According to HISS, an O vacancy with added H near the interface of amorphous SiO₂ on monolayer MoS₂ (1.8 Å into the a-SiO₂ from interface 1) (remark: one site in one model; includes a wider rearrangement of the stack; the same calculation in HSE06 missed its lab check) has a trap energy above the valence band of 1L MoS₂, +1/0 transition of 1.87 eV.

According to r2SCAN+rVV10, interstitial O near the interface of amorphous Al2O3 on monolayer MoS2 (5.5 Å into the amorphous Al2O3 from interface 1, bonded to 2 Al + 1 O at charge +1, bonded to 3 Al at charge -2) (remark: one site in one model; a metastable level in HSE06; the glass itself may hold the carrier; its depth differs with its charge; the same calculation in HSE06 missed its lab check) has a trap energy above the valence band of 1L MoS₂, 0/-1 transition of 0.73 eV.

According to r2SCAN with HSE06 band edges, Fe on the Y site (FeY) in cubic Y₂O₃ (Wyckoff 8a site with 6 O neighbours, mean distance 2.28 Å, under the most favourable growth conditions, Δμ_Fe = -2.75 eV and Δμ_Y = -8.04 eV relative to the elemental phases) (remark: not checked against measurements) has a formation energy E_f of the defect with charge +2 for a Fermi level at the top of the valence band of -1.38 eV, a formation energy E_f of the defect with charge +1 for a Fermi level at the top of the valence band of -0.23 eV, a formation energy E_f of the defect with charge 0 for a Fermi level at the top of the valence band of 1.23 eV, a formation energy E_f of the defect with charge -1 for a Fermi level at the top of the valence band of 4.87 eV, a formation energy E_f of the defect with charge -2 for a Fermi level at the top of the valence band of 10.15 eV and a formation energy E_f of the defect with charge -3 for a Fermi level at the top of the valence band of 16.10 eV.

At the rev-vdW-DF2 level, MoI₄* on Al-precovered Mo(110), 14.3 Al nm⁻² (surface cell area 1.12 nm²) shows a Bader net charge Q_ads of -2.63 e, an adsorption-induced work function shift Δφ of -0.06 eV and a highest unscaled harmonic adsorbate frequency ω_max of 205 cm-1.

At the DFT-r2SCAN level, a Ga atom (bonded to 4 O; to 5 O without the defect; 2.27 Å from the defect) at an O vacancy holding one H (charge +1; as H on metal; the missing O was bonded to 3 Ga; nearest metals Ga at 1.8 Å, Ga at 2.2 Å, Ga at 2.3 Å, Ga at 3.1 Å and Ga at 3.6 Å) in Ga₂O₃ in the amorphous state (remark: not checked against measurements; a learned potential made the glass; without the cell's charged background, about 0.2 eV higher per unit of positive charge; with the core hole its sign may differ) shows an initial-state Ga 1s binding energy relative to the average for gallium in the defect-free film of 0.55 eV and an initial-state contribution to the Ga 1s binding energy shift, referenced to the same atom with no defect present of 0.47 eV.

According to DFT-r2SCAN, an isolated [111] nanowire with a diameter of 0.61 nm, made of TaC in Fm3̄m, no. 225 (periodic Ta₁₀C₁₀ cell of 20 atoms, current parallel to the wire, at 300 K) (remark: not checked against measurements; magnetic here, unlike the bulk, perhaps spuriously) has a ballistic conductance for a Fermi level shift of -0.2 eV of 1.35 G₀, a ballistic conductance for a Fermi level shift of -0.1 eV of 0.911 G₀, a ballistic conductance for a Fermi level shift of +0.1 eV of 0.948 G₀ and a ballistic conductance for a Fermi level shift of +0.2 eV of 1.60 G₀.

At the CCSD(T)//ωB97X-D3(BJ) level, the gas-phase dissociation BCl(NMe2)2 → B(NMe2)2 + Cl (remark: not checked against measurements) shows an energy required to break the bond at T = 0 K of 5.21 eV.

According to r2SCAN+rVV10, one NH3 molecule in SiO₂ in the amorphous state (at one cell's bottleneck, in a ring of 11 Si and 11 O atoms, centred 2.2 Å from the nearest atom of the undisturbed glass, closest contact H to O 2.10 Å, at the transition state) (remark: a learned potential made the glass; a lower path may be missing) has a harmonic wavenumber ν̃ of the 7th highest guest mode in a rigid glass matrix of 460 cm-1, a harmonic wavenumber ν̃ of the 8th highest guest mode in a rigid glass matrix of 330 cm-1, a harmonic wavenumber ν̃ of the 9th highest guest mode in a rigid glass matrix of 280 cm-1, a harmonic wavenumber ν̃ of the 10th highest guest mode in a rigid glass matrix of 240 cm-1 and a harmonic wavenumber ν̃ of the 11th highest guest mode in a rigid glass matrix of 170 cm-1.

At the r2SCAN + transition-state theory with a kT/h prefactor level, a-Y₂O₃/a-SiO₂ interface with a nearby oxygen vacancy (1.3 Å into the amorphous Y2O3 from interface 1, total charge 0, reaction: among the atoms of the O vacancy + H2, a step that breaks Y-O, Y-H, Y-O and Y-H and forms Y-H, Y-O, Y-H and Y-H) (remark: one path at one site in one model; a more direct path may be much lower; an end point may not be fully relaxed; more than one step, with one saddle converged; not checked against measurements) shows a log₁₀ of the forward reaction rate (s⁻¹) including zero-point energy at 125 °C of -4.4 and a log₁₀ of the forward reaction rate (s⁻¹) including zero-point energy at 400 °C of 2.9.

According to HISS, fluorine substituting for oxygen in amorphous indium gallium zinc oxide (In:Ga:Zn = 3:1:2) (where the host O had one 1.95 Å bond to Ga and three bonds to In of 2.08, 2.19 and 2.27 Å) (remark: a learned potential made the glass; not checked against measurements; one site in one model) has a Fermi level, counted upwards from the conduction band minimum, at which the ion takes two electrons and parts into a neutral O vacancy and a distant ion (charge +1) of -0.37 eV.

At the TASK on r2SCAN geometries level, boron-doped diamond (Fd-3m, 0.781% of C sites substituted, 1.4×10²¹ cm⁻³) (neutral dopants in a periodic supercell, undoped r2SCAN lattice parameters, without SOC) (remark: the same calculation in HSE06 missed its lab check) shows a plasma effective mass of holes (undoped host, rigid bands, same carrier density) of 0.443 m_e and an unscreened ħω_p (undoped host, rigid bands, same hole concentration) of 2.08 eV.

At the DD-PBE0 on r2SCAN+rVV10 geometries level, perovskite BaZrO₃ with 1 V_Zr + 2 V_O per 8 f.u. (lowest-energy configuration found, zero stress, space group Pm) (remark: not checked against measurements) shows a computed band gap of 4.58 eV.

At the harmonic transition-state theory on rev-vdW-DF2 level, the reaction H₂* → 2 H* on Al/Ni-terminated NiAl(110) precovered with 14.9 H per nm² (surface cell area 0.94 nm²) (remark: this method missed its lab check on clean surfaces' barriers; DFT didn't follow the whole path) shows a log10(k_f/s⁻¹) at 200 °C of 5.7, a log10(k_f/s⁻¹) at 300 °C of 6.5, a log10(k_f/s⁻¹) at 400 °C of 7.0 and a base-10 logarithm of the reaction probability per incident gas molecule at 300 °C, if not blocked by the layer of -4.4.

According to HSE06 ΔSCF on r2SCAN geometries, a Ti–Sc defect pair (TiAl–ScAl) in AlN (charge +1, atom: Sc with 4 N at 2.03 to 2.08 Å, part of the defect) (remark: such values missed their lab check, which had only other elements) has a Sc 2p core-level shift with respect to Sc_Al in the 0 charge state of 0.62 eV.

According to r2SCAN ΔSCF on r2SCAN+rVV10 geometries, an N atom (bonded to 2 C and Zr, and to Si of the surface; one of 2 alike) of intact adsorbed Zr(NEtMe)4 on bare, unpassivated NiSi(010) (space group No. 62, Pnma setting, b shortest) (0.44 nm⁻² coverage) (remark: its lab check passed, but had no case like this; the thin slab distorts; the surface is metastable, as it has a lower form; partly dissociated, with a bond stretched by over 18%) has a binding energy of the N 1s photoemission line (zero at the Fermi level, calibrated using one measured line) of 398.89 eV.

According to transition-state theory with Eckart tunneling on PBE0-D3(BJ)//ωB97X-D3(BJ), the gas-phase protolysis MoH2Cp2 + CH3CH2OH → MoH(CH3CH2O)Cp2 + H2 (remark: the same calculation in ωB97M-V missed its lab check on rates) has a log10 k_HPL at 100 °C (k in cm³/molecule/s) of -44.6, a log10 k_HPL at 200 °C (k in cm³/molecule/s) of -38.3, a log10 k_HPL at 300 °C (k in cm³/molecule/s) of -34.2 and a log10 k_HPL at 400 °C (k in cm³/molecule/s) of -31.2.

At the rev-vdW-DF2 level, an ordered monolayer of the alcohol C4H10O (R-OH → RO* + H*, R = butyl, H* on a surface anion) on pristine (100) face of MgO (remark: this kind of calculation missed its lab check; at one density or more, protons moved, so the layer isn't quite the equation's product) shows a surface coverage that minimizes the energy per molecule (out of 3.25, 3.79 and 4.55) of 3.25 molecules/nm².

At the DFT-r2SCAN level, an In atom (bonded to 5 O at 2.03 to 2.24 Å) in amorphous 2:1:2 indium-gallium-zinc oxide (defect-free, melt-quenched sample 7) (remark: such values missed their lab check, which had only other elements; a learned potential made the glass) shows a ¹¹⁵In nuclear quadrupole coupling constant (C_Q) of -304 MHz and an EFG asymmetry parameter η of 0.08.

At the PBEsol on HSE06 geometries level, a Nb–Mg defect pair (NbHf–MgHf) in baddeleyite-type HfO₂ (charge 0, spin 1/2, about C1 symmetry, nucleus: Hf with 7 O at 2.03 to 2.23 Å, 2.17 Å from the atom with the most spin) (remark: this charge is never the stable one; the isotropic part lacks core polarization) shows an isotropic component of the ¹⁷⁷Hf hyperfine tensor of -15.1 MHz and an axial part (A∥ − A_iso)/2 of the ¹⁷⁷Hf hyperfine tensor of -0.51 MHz.

According to DFT-HSE06, the C-for-Si substitution in the near-interface region of the SiO₂/4H-SiC(112̄0) stack (site bonded to 3 C + 1 O, 4H-SiC region, 0.9 Å from interface 1) (remark: one site in one model; this method missed its lab check) has a Fermi level above the 4H-SiC VBM at which charge states 0 and -1 have equal formation energy of 3.10 eV, a 0/-1 transition level below the CBM of 4H-SiC of 0.03 eV, a Fermi level above the amorphous SiO₂ VBM at which charge states 0 and -1 have equal formation energy of 5.51 eV and an E_c − E(0/-1), amorphous SiO₂ of 1.96 eV.

At the PBEsol ΔSCF on r2SCAN+rVV10 geometries level, a C atom (bonded to 3 F, and to O of the surface) of intact adsorbed CF3 on Ir(111), with a quarter layer of O in fcc hollows (2×2) (coverage 0.98 per nm²) (remark: not checked against measurements; a bond of the surface opens) shows a C 1s BE shift from C with 4 bonded H neighbors in CH₄ vapor (WF of the adsorbate-free surface added) of 6.00 eV.

At the DFT-r2SCAN level, sulfur substituted for ruthenium at the coincidence interface of RuAl(110) and oxygen-terminated alpha-quartz SiO₂(0001) (substitutional on Ru (2.6 Å from the interface plane, one solute per 1.26 nm²), 10:6 commensurate cells, misorientation 0°, SiO₂ strains 1.1% and -1%) (remark: not checked against measurements; an idealized interface, with no sites tried inside the SiO2; the partner has distorted; may not be fully relaxed; the host has moments that may be an artifact; the interface was relaxed in a higher electronic state) shows an energy change on moving the solute from a substitutional site in bulk RuAl to the segregation site of -2.70 eV.

According to r2SCAN+rVV10, an N atom (in C6H18HfN3; bonded to 2 C and Hf, and to Ti of the surface; one of 2 alike) of reacted Hf(NMe2)4 (split into C6H18HfN3 (on O and Ti) and C2H6N (on Ti)) on bare r-TiO₂(110) (rutile phase) (0.87 nm⁻² coverage) (remark: other products may be lower) has a d(N–C) of 1.47 Å, a d(N–Hf) of 2.26 Å, a bond length between adsorbate N and surface Ti of 2.21 Å and a height h above the top non-H atom of the adsorbate-free slab of 1.0 Å.

At the optB88-vdW//rev-vdW-DF2 level, the SiHCl₂–Cl bond-breaking step SiHCl₃* → SiHCl₂* + Cl* on Si-terminated TaSi₂(101̄2) with 3.9 N(CH₃)₂ nm⁻² preadsorbed (surface cell area 1.53 nm²) (remark: the same calculation in rev-vdW-DF2 missed its lab check on clean surfaces' barriers; the layer rearranges into a higher form than its reference, and a lower one may exist; the barrier may be too low, as DFT didn't follow the whole path) shows a reverse E_a relative to isolated adsorbed products of 1.20 eV.

According to harmonic transition-state theory on r2SCAN+rVV10//rev-vdW-DF2, the reaction Ni(CH2CHCH2)(Cp)* + H* → Ni(Cp)* + CH3CHCH2* on Si-terminated NiSi2(111) precovered with 5.2 H per nm² (1.15 nm² cell) (remark: the same calculation in rev-vdW-DF2 missed its lab check on clean surfaces' barriers; the barrier may be too high, as the path starts above the reactants' lowest state; a lower path, on which other bonds change too, may exist; the path may rise further; only an estimate, as no saddle converged; may be too fast, as any rise to the separated fragments isn't counted) has a log₁₀(k_1/s⁻¹), forward step, per site with θ = 1 for each adsorbed reactant, T = 200 °C of -7.8, a log₁₀(k_1/s⁻¹), forward step, per site with θ = 1 for each adsorbed reactant, T = 300 °C of -4.1 and a log₁₀(k_1/s⁻¹), forward step, per site with θ = 1 for each adsorbed reactant, T = 400 °C of -1.5.

At the HSE06 at r2SCAN's lattice level, a Si–C defect pair (SiAl–CAs) in AlAs (q = 0, C3v) (remark: further local modes may be missing) shows a bond length r(C–Si) at the defect centre (64-site cell, one-point Brillouin-zone sampling) of 1.913 Å.

According to harmonic transition-state theory on rev-vdW-DF2, the reaction SiH3N(CH3)2* → SiH2N(CH3)2* + H* on Si-terminated MnP-type RhSi(011) (axes b < a < c) precovered with 3.8 CH2CHCH2 per nm² (surface cell area 1.58 nm²) (remark: this method missed its lab check on clean surfaces' barriers; the layer has a lower arrangement that the search missed; the layer rearranges into a higher form than its reference, and a lower one may exist; any barrier to entering the layer is left out; may be too fast, as any rise to the separated fragments isn't counted) has a base-10 logarithm of the reaction probability per incident gas molecule at 300 °C, if not blocked by the layer of -1.0.

At the DFT-r2SCAN level, a pair made of a C monovacancy and vanadium on the Si site in 4H-SiC (on h-site C and h-site Si, spin moment 0 μB for charge -1 and 1 μB for charge -2, metastable state at charge -2) (remark: such values missed their lab check) shows a luminescence band width at 0 K for capture of a hole by the defect with charge -2 of 0.35 eV.

According to HSE06 on r2SCAN geometries, an O atom (bonded to 1 In and 3 Zn; 3.43 Å from the defect) at an O vacancy (charge 0; the missing O was bonded to 1 In and 2 Zn; nearest metals In at 1.2 Å, Zn at 1.8 Å, Zn at 1.8 Å, In at 3.4 Å and Zn at 3.5 Å) in amorphous indium zinc oxide with an atomic In:Zn ratio of 1:1 (remark: such values missed their lab check; a learned potential made the glass) has a C_Q (e²qQ/h) of ¹⁷O of -2.23 MHz.

According to HSE06 ΔSCF on r2SCAN geometries, an In atom (with a share of the trapped electrons; neighbours O at 2.10, 2.16, 2.21 and 2.27 Å; nearest metal Ga at 2.73 Å; 1.8 Å from the defect) at an O vacancy (charge 0; the missing O was bonded to 2 In and 1 Ga; nearest metals Ga at 1.6 Å, In at 1.8 Å, In at 2.5 Å, In at 3.3 Å and In at 3.5 Å) in amorphous 4:1:1 indium-gallium-zinc oxide (remark: not checked against measurements; a learned potential made the glass) has a ΔE_B(In 3d) with respect to the pristine-film In average of -0.23 eV.

According to DFT-r2SCAN, a Ga atom (bonded to 4 O; 3.04 Å from the defect) at an O vacancy (charge +2; the missing O was bonded to 2 Ga and 1 Zn; nearest metals Ga at 2.2 Å, Zn at 2.5 Å, Ga at 2.9 Å, Ga at 3.0 Å and Ga at 3.2 Å) in amorphous 1:4:1 indium-gallium-zinc oxide (remark: not checked against measurements; a learned potential made the glass; includes a lasting rearrangement of the glass; without the cell's charged background, about 0.2 eV higher per unit of positive charge; with the core hole its sign may differ) has an initial-state Ga 1s binding energy relative to the average for gallium in the defect-free film of 0.32 eV and an initial-state contribution to the Ga 1s binding energy shift, referenced to the same atom with no defect present of -0.12 eV.

According to DFT-r2SCAN, interstitial F in amorphous Ga-Zn oxide (Ga:Zn = 1:2) (at a site where it rests at charge -1 as a fluoride ion, with F bonded to Ga at 1.92 Å, Zn at 2.25 Å, Zn at 2.31 Å, Fermi level at the conduction band minimum, against ½F2) (remark: a learned potential made the glass; not checked against measurements; one site in one model; includes a lasting rearrangement of the glass) has an E^f (q = -1) of -3.08 eV.